r2SCAN+D3(BJ) predicts that ordered MgS0.5Se0.5 (space group P-4m2) has a calculated Eg (direct) of 3.528 eV.

LDA predicts that α-FeHO2 has a highest spin magnetic moment among all atomic sites of 3.836 μ_B. Experimentally, FeHO2 (Pnma) has an ordered moment of 3.8 μB (goethite, for Fe).